Computed values

a dielectric-dependent hybrid + SOC run on Y0.5Bi0.5Ga0.5Lu0.5O3/AgTaO3, pseudomorphic on AgTaO3(001) (remark: this method failed a lab check: barrier for electrons) finished: electron barrier from Y0.5Bi0.5Ga0.5Lu0.5O3 into AgTaO3 = -1.223 eV
r²SCAN+rVV10 with HSE06 band edges run on orthorhombic TlF(001) on orthorhombic OsP2(001) finished: hole barrier from TlF into OsP2 = -1.73 eV, electron barrier from OsP2 into TlF = 0.39 eV
r²SCAN+rVV10 with HSE06 band edges run on orthorhombic Ag2GeS3(110) on orthorhombic YF3(010) finished: hole barrier from Ag2GeS3 into YF3 = 4.93 eV, electron barrier from YF3 into Ag2GeS3 = -3.77 eV
r²SCAN+rVV10 with HSE06 band edges run on Mo(110) contact to monolayer Sb2Te3 (remark: the sheet didn't stay whole; this method failed a lab check: a barrier's change between two contacts, against spectra) finished: φBn = -0.343 eV, φBp = 1.077 eV
a dielectric-dependent hybrid + SOC run on LaScO3/Na0.5Ag0.5NbO3, pseudomorphic on KNbO3(001) (remark: this method failed a lab check: barrier for electrons) finished: electron barrier from LaScO3 into Na0.5Ag0.5NbO3 = -3.069 eV
r²SCAN with HSE06 band edges run on PdCoO2 on α-Ga2O3(0001) (remark: this method failed its lab check) finished: φBn = 3.11 eV, φBp = 1.51 eV [experimental value: PdCoO2 on Ga2O3 (β): Schottky barrier for electrons = 1.8 eV]
r²SCAN+rVV10 run on orthorhombic CoAsS(120) covered by rhombohedral PtCoO2(01-12) finished: shortest film–substrate distance = 1.99 Å, interface dipole barrier = 0.29 eV
r²SCAN+rVV10 run on cubic InP(100) covered by hexagonal BeO(10-10) finished: interfacial work of separation = 0.80 J/m^2, shortest film–substrate distance = 2.22 Å, interface dipole barrier = -0.20 eV
r²SCAN+rVV10 run on Co(0001) on a BaF2(111) substrate (remark: this method failed a lab check: a work of adhesion's change between two substrates) finished: interfacial work of separation = 0.56 J/m^2, Wad (capped at 2γ_metal) = 0.56 J/m^2, contact angle (CA) = 141 deg
r2SCAN meta-GGA run on a-SiO2/Ta3Ni interface (remark: a learned potential made the glass) finished: eWF = 4.118 eV, vacuum work function of the electrode cleaved from the insulator = 4.079 eV
r²SCAN+rVV10 run on Pnma PdSi(111) on P-3m1 La2O3(0001) finished: shortest film–substrate distance = 1.65 Å, interface dipole barrier = 2.01 eV
r²SCAN+rVV10 run on tetragonal MgGeP2(001) on cubic Si(100), lattice match 3 (remark: this method missed its lab check) finished: hole barrier from MgGeP2 into Si = -0.19 eV, electron barrier from Si into MgGeP2 = 0.75 eV